compound & symmetry & case & functional & remark & result \\
\hline
WMoO6 & P4mm & - & DFT-r2SCAN & doubtful: it includes the strain energy of another functional's geometry & formation energy -2.17 eV/atom \\
cubic perovskite yttrium orthoaluminate & - & - & PBEsol+D3(BJ)-ATM & - & calculated smallest direct gap 3.420 eV \\
SnCdTe2 & R-3m & - & DFT-PBEsol & - & density 6.976 g/cm³; mean distance to the nearest neighbour 3.046 Å; lattice constant a 4.365 Å; lattice constant c 21.05 Å; mean distance from the Sn site to its 6 nearest neighbours 3.121 Å \\
Mg2TiGeO6 & #146 & +1.6% [0001] uniaxial strain, lateral dimensions fixed & rigid-ion Morse (force field) & - & energy relative to the unstrained cell 2.245 meV/atom; uniaxial stress, positive in tension 4.345 GPa \\
Ca2TiZrO6 & #123 & - & DFT-r2SCAN & - & formation energy -3.42 eV/atom \\
Pd5SiSn & #160 & at p = 4 GPa & DFT-PBEsol & - & density of states within about 0.2 eV of the Fermi level 0.343 states/eV per atom \\
SrEuAl8 & #65 & (001) in-plane biaxial strain of -4.5% & DFT-PBE & - & net magnetic moment 0.69 μB/atom \\
tungsten disulfide & - & isolated sheet & DFT-PBE & - & electron affinity 3.87 eV \\